DFT results

Within DFT (LDA), tetragonal Fe3SnAl2 (P4/mmm) (at the lattice parameters of Fe3GaAl2) is found to have a computed energy band gap of 0.0 eV.
rhombohedral Pb4CdSTe4 (R-3m) ((0001) plane strained biaxially by +1.6%) was studied in GW (G0W0@r2SCAN), where its computed energy band gap equals 1.0 eV.
Within HISS, triclinic ZnCdGe2P3As (P1) is found to have a computed energy band gap of 1.9 eV.
PbCO2Cl (C2/m) (+2% biaxial strain in the (010) plane) was studied in MN15, where its computed energy band gap equals 6.2 eV.
Within DFT-r2SCAN, cubic CuAg3 (Pm-3m) (at the lattice parameters of PdAg3) is found to have a computed energy band gap of 0.0 eV.
Within rVV10, monoclinic Sn2Pb3Se6 (C2) (at the lattice parameters of Sn2Ge3Se6) is found to have a computed energy band gap of 0.0 eV.
Within DFT-HSE06, monoclinic LiLu2TaO6 (P2_1/c) (at the lattice parameters of LiLa2TaO6) is found to have a computed energy band gap of 5.5 eV.
tetragonal Hf2SnSb3 (P-4m2) was studied in HISS, where its computed energy band gap equals 0.0 eV.
tetragonal BaCuSn3 (I4mm) was studied in r2SCAN+SOC, where its computed energy band gap equals 0.0 eV.
Within HSEsol, tetragonal Ti3In2Al (P4/mmm) is found to have a computed energy band gap of 0.0 eV.
Within DFT-HSE06, triclinic Li2ScTlS2Se2 (P1) is found to have a computed energy band gap of 2.5 eV.
orthorhombic GaBNAs (Amm2) was studied in sX-LDA, where its computed energy band gap equals 2.0 eV.
Within HISS+SOC, orthorhombic Li2CaI4 (Cmmm) is found to have a computed energy band gap of 5.0 eV.
tetragonal AgZn2AlSe4 (I-42m) was studied in DFT-r2SCAN, where its computed energy band gap equals 1.7 eV.
LuBrI2 (P21/m) was studied in r2SCAN0, where its computed energy band gap equals 4.4 eV.
Mg3Zn2S3Se2 (R3m) (at 2 GPa) was studied in CAM-B3LYP, where its computed energy band gap equals 5.9 eV.
trigonal MgCdZnO3 (P3m1) (uniaxially strained by -1.5% along [1-100]) was studied in DFT-HSE06, where its computed energy band gap equals 2.0 eV.
Within evGW0@r2SCAN, triclinic Ba2Sr2Ti2Te3Se5 (P1) is found to have a computed energy band gap of 3.2 eV.
Within DFT-HSE06, monoclinic CuHg2GaTe2S2 (C2) is found to have a computed energy band gap of 0.8 eV.
orthorhombic SrMgInAl2 (Imm2) was studied in DFT-HSE06, where its computed energy band gap equals 0.0 eV.
Within HSEsol, AgAl4 (R-3m) (+2% uniaxial strain along [11-20]) is found to have a computed energy band gap of 0.0 eV.
Within DFT-HSE06, delafossite LaCuO2 (R-3m) ((0001) plane strained biaxially by +1.2%) is found to have a computed energy band gap of 3.8 eV.
Within DFT-r2SCAN, tetragonal K2MgHfTe4 (I-42m) is found to have a computed energy band gap of 2.2 eV.
Within DFT-HSE06, tetragonal FeRu3Al4 (P4/mmm) is found to have a computed energy band gap of 0.0 eV.
Within HLE17, hexagonal ZrSe2 (P6_3/mmc) is found to have a computed energy band gap of 0.3 eV. Measurements on ZrSe2 (1T, P-3m1) find a band gap of 1.1 eV.
Within DFT-PBEsol, La2PdCu (Fm-3m) is found to have a computed energy band gap of 0.0 eV.
rhombohedral SrCa3N2F2 (R-3m) was studied in DFT-HSE06, where its computed energy band gap equals 2.7 eV.
Within AM05, rhombohedral KLaO2 (R-3m) (5 GPa) is found to have a computed energy band gap of 3.7 eV.
NaSrTlCl6 (P312) was studied in DFT-HSE06, where its computed energy band gap equals 3.4 eV.
Cd4S3Se (I4/mmm) (+1% uniaxial strain along [100]) was studied in DFT-HSE06, where its computed energy band gap equals 0.8 eV.
monoclinic Sc3In2YN6 (P2/m) was studied in DD-PBE0, where its computed energy band gap equals 1.4 eV.
rhombohedral BeHg6Te7 (R3m) was studied in DFT-PBEsol, where its computed energy band gap equals 0.0 eV.